Computed values

## SrZn3Al2 intermetallic (Cmcm)
r2SCAN meta-GGA results
R(450 nm): 70 %
R(550 nm): 69 %
R(633 nm): 67 %
R(650 nm): 66 %

## Zr3NiIrAuAl3 (P-6)
r2SCAN meta-GGA results
R(450 nm): 48 %
R(550 nm): 57 %
R(633 nm): 57 %
R(650 nm): 58 %

## calcium platinum nitride Ca3PtN (Pnma)
r2SCAN meta-GGA results
R(450 nm): 39 %
R(550 nm): 23 %
R(633 nm): 27 %
R(650 nm): 28 %

## Ti3RhAl2C (Fd-3m)
r2SCAN meta-GGA results
R(450 nm): 47 %
R(550 nm): 49 %
R(633 nm): 50 %
R(650 nm): 51 %